## wurtzite aluminium nitride in P63mc, Sc replacing Al complexed with Mg replacing Al, charge 0, spin 1/2, about Cs symmetry, nucleus: Sc with 4 N at 2.04 to 2.05 Å, part of the defect, 4.98 Å from the atom with the most spin
hybrid DFT (HSE06) results
remark: transition-metal guests' couplings missed their lab check
⁴⁵Sc principal hyperfine coupling constant (smallest in magnitude): 9.38 MHz
intermediate-magnitude principal value of the ⁴⁵Sc hyperfine tensor: 9.44 MHz
largest-magnitude principal value of the ⁴⁵Sc hyperfine tensor: 16.6 MHz
⁴⁵Sc contact hyperfine coupling due to core spin polarization: -0.73 MHz